Q: What does transition-state theory on rev-vdW-DF2//r2SCAN+rVV10 (no better than guessing on published processes) give for the initial uptake of HfCl4 after the inhibitor trimethoxy(phenyl)silane (100 Pa; a full layer wherever it stays) on bare Cu(111) versus amorphous HfO2 with 6.7 OH per nm² (precursor at 10 Pa) (remark: this method missed its lab check on sticking probabilities; first steps on ideal surfaces, not a film's selectivity; one patch of a glass that a learned potential made; the limits are for a further step that takes 1 s or no time; this approach missed its lab check on selectivity; uptake on HfO2 is rough)?
A: The lower bound on log10 of the ratio of uptake rates, Cu(111) to HfO₂, at 150 °C is 4.7, the lower bound on log10 of the ratio of uptake rates, Cu(111) to HfO₂, at 250 °C is 1.8, the lower bound on log10 of the ratio of uptake rates, Cu(111) to HfO₂, at 350 °C is -0.1, the upper limit of log10 of the uptake rate on Cu(111) over that on HfO₂ at 150 °C is 13.5, the upper limit of log10 of the uptake rate on Cu(111) over that on HfO₂ at 250 °C is 12.0 and the upper limit of log10 of the uptake rate on Cu(111) over that on HfO₂ at 350 °C is 10.9.

Task: estimate the DFT-HSE06 result for the V_{P} defect in indium phosphide (InP) (most stable configuration of each charge state).
Answer: ΔE_f (q = -1, E_F = E_VBM) at a hydrostatic volume change ΔV/V_0 = -1.5% -170 meV, ΔE_f (q = -1, E_F = E_VBM) at a hydrostatic volume change ΔV/V_0 = +1.5% 149 meV, E_f(ε) − E_f(0) for charge state q = -1 with E_F at the VBM, biaxial strain ε = -2% in the (001) plane, most favorable orientation -641 meV, E_f(ε) − E_f(0) for charge state q = -1 with E_F at the VBM, biaxial strain ε = +2% in the (001) plane, most favorable orientation -103 meV, change in defect formation energy at -1% strain under uniaxial stress along [110] for charge state -1, most favorable orientation, Fermi level at the VBM -184 meV and change in defect formation energy at +1% strain under uniaxial stress along [110] for charge state -1, most favorable orientation, Fermi level at the VBM -27 meV

Task: estimate the r2SCAN ΔSCF on r2SCAN+rVV10 geometries result for an O atom (in CO; bonded to C) of reacted Cr(CO)6 (split into C5CrO5 (on Ni and Si) and CO (on Ni)) on bare (010) surface of NiSi (space group Pnma, b < a and b < c) (coverage 0.89 × 10¹⁴ cm⁻²) (remark: not checked against measurements; the thin slab distorts; the surface is metastable, as it has a lower form; other products may be lower).
Answer: BE(O 1s) + Φ(adsorbate-free surface) − BE(O 1s, O bonded to C in Cr(CO)₆ gas) -2.53 eV, initial-state term of ΔE_B(O 1s) relative to O attached to C in Cr(CO)₆ gas, after adding the work function Φ of the adsorbate-free surface -0.13 eV and core-hole screening part of the O 1s CLS relative to O bonded to C in an isolated Cr(CO)₆ molecule, with the pre-adsorption surface work function added to the binding energy -2.40 eV

Q: What does HSE06 (partly with r2SCAN force constants) + T-matrix and Boltzmann transport give for the Au_{Si} defect in 4H-silicon carbide (4H phase, Si h-site, charge q = 0, 3 unpaired spins, defect density 1e20 cm⁻³, isotropic average) (remark: the same calculation in r2SCAN missed its lab check; leaves out scattering by the defect's spin or reorientation; from a small supercell, whose images affect the defect strongly)?
A: The phonon thermal conductivity at 300 K with the defect's mass mismatch but unchanged force constants is 142 W/mK and the lattice thermal conductivity κ_L at 300 K including only the force-constant perturbation of the defect is 277 W/mK.

Q: What does a collision-limit estimate on ωB97M(2)//PBE0-D3(BJ) give for the gas-phase reaction SnMe3Et → SnMe2Et + Me (remark: not checked against measurements)?
A: The log10 k_∞ (s⁻¹), upper bound, 200 °C is -14.6, the log10 k_∞ (s⁻¹), upper bound, 300 °C is -8.8 and the log10 k_∞ (s⁻¹), upper bound, 400 °C is -4.8.

Q: What does scalar-relativistic r2SCAN give for an isolated pair of neutral F and Mo atoms (lowest electronic state found, spin-unrestricted)?
A: The ⟨S²⟩ at 0.5 Å is 0.75, the ⟨S²⟩ at 0.6 Å is 0.75, the ⟨S²⟩ at 0.7 Å is 0.75, the ⟨S²⟩ at 0.8 Å is 0.75, the ⟨S²⟩ at 0.9 Å is 0.75 and the ⟨S²⟩ at 1 Å is 0.75.

Q: What does spin-polarized r2SCAN+rVV10 on geometries relaxed without spin give for a shorted capacitor of tetragonal (P4mm) PbTiO3 (001) between SrO-ended SrVO3(001) electrodes (17 cation planes thick, ending in TiO2, cubic perovskite SrVO3 strained to fit the film, abrupt single-domain model) (remark: the same calculation in HSE06 missed its lab check; sensitive to spin; carriers spilled into the film in r2SCAN+rVV10, so barriers and fields reflect a pinned band edge, not the interface)?
A: The n-type Schottky barrier with polarisation pointing away from the interface is 1.05 eV, the electron barrier height for polarization directed toward the interface is -0.57 eV, the hole SBH at the interface on the tail side of the polarization vector is 0.91 eV and the hole Schottky barrier height with polarization pointing toward the interface is 2.54 eV.

Task: estimate the ωB97X-D3(BJ) result for gaseous Rh(SiH3)⁻ (doublet, anion of: (silyl)rhodium).
Answer: ZPVE 0.629 eV, smallest harmonic wavenumber 370 cm-1 and largest harmonic wavenumber 2038 cm-1

Task: estimate the r2SCAN+rVV10 result for an adsorbed Co monomer on Cu(111) stretched biaxially by 1.5%.
Answer: minimum adatom–Cu distance in the ground-state adsorption geometry 2.37 Å, height h at the preferred adsorption site, above the top atom of the clean surface 1.80 Å, Bader charge in the ground-state adsorption site 0.19 e, magnitude of the Hirshfeld atomic spin population N↑ − N↓ of the adatom at the minimum-energy site 2.13 Bohr magnetons and energy in the hcp hollow less that in the fcc hollow 0.009 eV

Q: What does r2SCAN-D4/SMD//B3LYP-D4 with no outer waters give for the aqueous conversion of [Bi(H2O)8]³⁺ (square antiprismatic, singlet) to [Bi(H2O)9]³⁺ (tricapped trigonal prismatic, singlet) (reaction balanced with liquid water) (remark: not checked against measurements)?
A: The standard free energy change ΔG° at 25 °C is 0.2 kJ mol⁻¹.

Task: estimate the rev-vdW-DF2 result for the SiBr₂CH₃ adsorbate on the Si termination of TiSi(210) (axis convention b < c < a).
Answer: nearest-neighbour Si_ads–Ti_surf distance 2.50 Å, nearest-neighbour Br_ads–Ti_surf distance 2.65 Å, C-H bond length of the adsorbed species 1.10 Å, C-Si bond length of the adsorbed species 1.89 Å and maximum Si-Br bond length within the adsorbate 2.49 Å

Task: estimate the DFT-HSE06 result for Li₂AgPb (F-43m, no. 216) (r2SCAN-optimized geometry).
Answer: G/A (ballistic) across (001) 0.585 ×10¹⁵ S/m², G/A (ballistic) across (110) 0.580 ×10¹⁵ S/m² and G/A (ballistic) across (111) 0.588 ×10¹⁵ S/m²

Task: estimate the r2SCAN-D4/SMD//B3LYP-D4 result for the aqueous cleavage of the Si-H bond of Si(GeH3)F2-H (a cluster model of SiGe) by F⁻ (3 further explicit waters, etchant at 1 mol/L, an alternative to the lowest path found, associative path) (remark: this method missed its lab check; rough, as a constrained structure stands in for a saddle).
Answer: activation free energy at 25 °C (largest rise from the reactants or any earlier minimum) 71.3 kJ mol⁻¹

Q: What does B2GP-PLYP-D3(BJ)//ωB97X-D3(BJ) give for the gas-phase dissociative electron attachment e⁻ + Ru(dmbd)(CO)2 → Ru(dmbd)(CO)⁻ + CO (dmbd: 2,3-dimethylbutadiene) (remark: not checked against measurements)?
A: The thermodynamic threshold energy at 0 K is 1.25 eV.

Q: What does ωB97X-D3(BJ) give for the gas-phase protolysis Ir(C2H4)2Cp + N2H4 → Ir(NH2NH)(C2H4)2 + CpH?
A: The distance between the Ir and C atoms of the reacting bond in the first reactant is 2.19 Å, the Mayer bond order (MBO) of the reactive Ir–C bond in the first reactant is 1.98, the Ir partial charge in the first reactant (Hirshfeld scheme) is 0.20 e, the d(H–N) of the reacting bond in the second reactant is 1.02 Å and the H–N Mayer bond order in the second reactant (reacting bond) is 0.99.

Task: estimate the PBE0-D3(BJ)//ωB97X-D3(BJ) result for the gas-phase dissociative ionization e⁻ + SeH(NMe2) → Se(NMe2) + H⁺ + 2 e⁻ (remark: not checked against measurements).
Answer: thermodynamic threshold energy at 0 K 16.24 eV